First-principles data

BN (No. 216), magnesium dopant on a boron site complexed with a silicon dopant on a boron site by HSE06 -> net spin moment (charge +1) 1 μB, net spin moment (charge 0) 0 μB
SrMoO4 (No. 14), oxygen monovacancy, 4e (0.12, 0.65, 0.61), under optimal growth conditions for forming this defect by r2SCAN with HSE06 band edges -> formation energy with Fermi level in mid gap -0.42 eV
Hf3GeO8 (No. 121), oxygen monovacancy, on the 8i (0.21, 0.21, 0.41) site by HSE06 -> transition level above valence band (+2/0) 3.00 eV, transition level below conduction band (+2/0) 3.39 eV
Zr2WO4(PO4)2 (Pbcn), Al on Zr's site, in the growth that favours it most by r2SCAN with HSE06 band edges (remark: further charges may be stable) -> formation energy with Fermi level in mid gap 1.19 eV